Computed values

Compound & Case & Theory & Remark & Result \\
\hline
the reaction SiCl4* → SiCl3* + Cl* on Ru(0001) & - & harmonic transition-state theory on rev-vdW-DF2 & this method missed its lab check on barriers & log10 of the forward rate constant in s⁻¹ (200 °C) 10.2; log10 of the forward rate constant in s⁻¹ (300 °C) 10.7; log10 of the forward rate constant in s⁻¹ (400 °C) 11.1; log10 of the backward rate constant in s⁻¹ (300 °C, per site at unit coverages) -10.5; log10 of the reaction probability per collision from the gas (300 °C) -0.4 \\
H2* dissociation to 2 H* on Mo(321) pre-covered with 13.5 H atoms/nm² & A = 1.11 nm² & harmonic transition-state theory on optB88-vdW//rev-vdW-DF2 & the same calculation in rev-vdW-DF2 missed its lab check on clean surfaces' barriers & log10 of the forward rate constant in s⁻¹ (200 °C) 12.4; log10 of the forward rate constant in s⁻¹ (300 °C) 12.5; log10 of the forward rate constant in s⁻¹ (400 °C) 12.6; log10 of the backward rate constant in s⁻¹ (300 °C, per site at unit coverages) 7.6; log10 of the reaction probability per collision from the gas (300 °C, if the layer doesn't block it) -1.6 \\
CHCC* → CH* + C2* on Si-terminated tetragonal MoSi2(112) & - & harmonic transition-state theory on r²SCAN+rVV10//rev-vdW-DF2 & the same calculation in rev-vdW-DF2 missed its lab check on barriers; the surface itself rearranges; a much lower path may exist & log10 of the forward rate constant in s⁻¹ (200 °C) -9.9; log10 of the forward rate constant in s⁻¹ (300 °C) -5.9; log10 of the forward rate constant in s⁻¹ (400 °C) -3.1; log10 of the backward rate constant in s⁻¹ (300 °C, per site at unit coverages) 1.3 \\
reaction cyclo[CH(SiH)CHCHCHCH]* → cyclo[CH(Si)CHCHCHCH]* + H* on Ni/Si-terminated NiSi(010) (axes b < a < c) & - & harmonic transition-state theory on rev-vdW-DF2 & this method missed its lab check on barriers & log10 of the forward rate constant in s⁻¹ (200 °C) 7.4; log10 of the forward rate constant in s⁻¹ (300 °C) 8.5; log10 of the forward rate constant in s⁻¹ (400 °C) 9.2 \\
CH3CHO(a) → CH3CO(a) + H(a) on CoSi2(110)-Co/Si & - & harmonic transition-state theory on rev-vdW-DF2 & this method missed its lab check on barriers & log10 of the forward rate constant in s⁻¹ (200 °C) 6.5; log10 of the forward rate constant in s⁻¹ (300 °C) 7.7; log10 of the forward rate constant in s⁻¹ (400 °C) 8.5; log10 of the backward rate constant in s⁻¹ (300 °C, per site at unit coverages) 9.7; log10 of the reaction probability per collision from the gas (300 °C) 0.0 \\
conversion of the ring species cyclo[CCHCHCHCHCH]* to cyclo[CCCHCHCHCH]* with release of H* onto Ir(111) & - & harmonic transition-state theory on rev-vdW-DF2 & this method missed its lab check on barriers & log10 of the forward rate constant in s⁻¹ (200 °C) 3.8; log10 of the forward rate constant in s⁻¹ (300 °C) 5.6; log10 of the forward rate constant in s⁻¹ (400 °C) 6.9; log10 of the backward rate constant in s⁻¹ (300 °C, per site at unit coverages) 5.6 \\
CHCHCCHC* → CCHCCHC* + H* on Rh(111) & - & harmonic transition-state theory on optB88-vdW//rev-vdW-DF2 & the same calculation in rev-vdW-DF2 missed its lab check on barriers & log10 of the forward rate constant in s⁻¹ (200 °C) 5.4; log10 of the forward rate constant in s⁻¹ (300 °C) 6.8; log10 of the forward rate constant in s⁻¹ (400 °C) 7.8; log10 of the backward rate constant in s⁻¹ (300 °C, per site at unit coverages) 9.0 \\
H atom transfer from adsorbed PH3 to the Al-terminated θ-CuAl2(001) surface, leaving PH2* & - & harmonic transition-state theory on rev-vdW-DF2 & this method missed its lab check on barriers & log10 of the forward rate constant in s⁻¹ (200 °C) 7.3; log10 of the forward rate constant in s⁻¹ (300 °C) 8.1; log10 of the forward rate constant in s⁻¹ (400 °C) 8.8; log10 of the backward rate constant in s⁻¹ (300 °C, per site at unit coverages) 4.6; log10 of the reaction probability per collision from the gas (300 °C) -2.9 \\
surface reaction Al(N(CH3)2)2(ads) → Al(N(CH3)2)(ads) + N(CH3)2(ads) on RhAl(110) with Al/Rh termination & - & harmonic transition-state theory on optB88-vdW//rev-vdW-DF2 & the same calculation in rev-vdW-DF2 missed its lab check on barriers & log10 of the forward rate constant in s⁻¹ (200 °C) 5.6; log10 of the forward rate constant in s⁻¹ (300 °C) 7.0; log10 of the forward rate constant in s⁻¹ (400 °C) 8.1; log10 of the backward rate constant in s⁻¹ (300 °C, per site at unit coverages) 10.1 \\
the reaction Ti(N(CH3)2)2Cl2* + AlH(CH3)2* → Ti(N(CH3)2)2Cl* + AlH(CH3)2Cl* on Al-terminated Al3Ti(110) & - & harmonic transition-state theory on rev-vdW-DF2 & this method missed its lab check on barriers; the program warned about an electronic state & log10 of the forward rate constant in s⁻¹ (200 °C, per site at unit coverages) 6.8; log10 of the forward rate constant in s⁻¹ (300 °C, per site at unit coverages) 7.9; log10 of the forward rate constant in s⁻¹ (400 °C, per site at unit coverages) 8.7; log10 of the backward rate constant in s⁻¹ (300 °C, per site at unit coverages) 6.6 \\
the reaction PtCl2* → PtCl* + Cl* on Si-terminated PtSi(011) (axes b < a < c) & - & harmonic transition-state theory on RPBE//rev-vdW-DF2 & the surface itself rearranges & log10 of the forward rate constant in s⁻¹ (200 °C) 6.4; log10 of the forward rate constant in s⁻¹ (300 °C) 7.4; log10 of the forward rate constant in s⁻¹ (400 °C) 8.1; log10 of the backward rate constant in s⁻¹ (300 °C, per site at unit coverages) 1.0 \\
reaction H2* + Br* → HBr* + H* on Si-terminated C54-TiSi2(111) & - & harmonic transition-state theory on r²SCAN+rVV10//rev-vdW-DF2 & the same calculation in rev-vdW-DF2 missed its lab check on barriers; DFT didn't follow the whole path & log10 of the forward rate constant in s⁻¹ (200 °C, per site at unit coverages) 0.2; log10 of the forward rate constant in s⁻¹ (300 °C, per site at unit coverages) 1.8; log10 of the forward rate constant in s⁻¹ (400 °C, per site at unit coverages) 2.9; log10 of the backward rate constant in s⁻¹ (300 °C, per site at unit coverages) 10.5 \\
the reaction AlH(CH3)2Cl* → AlH(CH3)Cl* + CH3* on Al/Sc-terminated Al3Sc(111) & - & harmonic transition-state theory on rev-vdW-DF2 & this method missed its lab check on barriers & log10 of the forward rate constant in s⁻¹ (200 °C) 2.7; log10 of the forward rate constant in s⁻¹ (300 °C) 4.3; log10 of the forward rate constant in s⁻¹ (400 °C) 5.5; log10 of the backward rate constant in s⁻¹ (300 °C, per site at unit coverages) 5.1 \\
step in which adsorbed AlH(CH3)2 and adsorbed TaF5 react to give adsorbed AlH(CH3)2F and adsorbed TaF4 on Al-terminated Al3Ta(110) & - & harmonic transition-state theory on RPBE//rev-vdW-DF2 & - & log10 of the forward rate constant in s⁻¹ (200 °C, per site at unit coverages) 6.5; log10 of the forward rate constant in s⁻¹ (300 °C, per site at unit coverages) 7.7; log10 of the forward rate constant in s⁻¹ (400 °C, per site at unit coverages) 8.6; log10 of the backward rate constant in s⁻¹ (300 °C, per site at unit coverages) -0.1 \\
surface reaction W(OH)F4(ads) + H(ads) → WF4(ads) + H2O(ads) on W(110) & - & harmonic transition-state theory on rev-vdW-DF2 & this method missed its lab check on barriers; the saddle is only one stage's, and another may be higher; DFT didn't follow the whole path & log10 of the forward rate constant in s⁻¹ (200 °C, per site at unit coverages) -5.8; log10 of the forward rate constant in s⁻¹ (300 °C, per site at unit coverages) -2.4; log10 of the forward rate constant in s⁻¹ (400 °C, per site at unit coverages) -0.1; log10 of the backward rate constant in s⁻¹ (300 °C, per site at unit coverages) 4.8 \\
reaction Ni(tmeda)Cl* → NiCl* + tmeda* on Al/Ni-terminated NiAl(110) & tmeda: tetramethylethylenediamine & harmonic transition-state theory on rev-vdW-DF2 & this method missed its lab check on barriers & log10 of the forward rate constant in s⁻¹ (200 °C) 7.2; log10 of the forward rate constant in s⁻¹ (300 °C) 8.3; log10 of the forward rate constant in s⁻¹ (400 °C) 9.1; log10 of the backward rate constant in s⁻¹ (300 °C, per site at unit coverages) 10.1 \\